{"formula": "zincblende zinc(II) selenide", "case": "selenium–zinc divacancy (v_Se–v_Zn), charge -2, atom: Zn with 4 Se at 2.38 to 2.49 Å, 3.9 Å from the defect", "xc": "PBEsol ΔSCF on r2SCAN geometries", "remark": "such values missed their lab check, which had only other elements", "E_B(Zn 2p) − E_B(Zn 2p, perfect crystal) [eV]": -0.76}